DFT results

With r²SCAN, we obtain for Li2InBS4 (space group #82) a me* of 0.44 m₀. Calculations on Ca2HfVN4 (space group #10) (on the lattice of Ca2HfTaN4) with r2SCAN+rVV10 yield a net magnetization of 0.12 μB per atom. Calculations on Nb2IrPt5 (space group #139) (-1% uniaxial strain along [100]) with HSE06 yield a lowest ω_opt(Γ) (< 0 if imaginary) of 59.95 cm⁻¹. Calculations on Pb2CdS2Se (space group #139) with r²SCAN yield a heat of formation of -0.66 eV atom⁻¹. Calculations on TiSi2C3 (space group #156) (at 5 GPa) with r²SCAN yield a calculated VBM–CBM gap of 1.18 eV. Calculations on FeF4 (space group #65) (+0.75% uniaxial strain along [100]) with HSE06 (remark: not the ground state) yield a largest local magnetic moment (spin contribution) of 3.332 μ_B. With r²SCAN, we obtain for Ca6MgCd3InGa (space group #107) a density of states within about 0.4 eV of the Fermi energy of 0.567 states/eV per atom, a highest Γ-point phonon frequency of the simulation cell of 207.5 cm⁻¹ and a mixing enthalpy with respect to I4mm Ca6MgCd3Ga2 and I4mm Ca6MgCd3In2 of 5.447 meV/atom. With r2SCAN+D3(BJ)-ATM, we obtain for IBr3 (space group #2) a calculated VBM–CBM gap of 1.26 eV.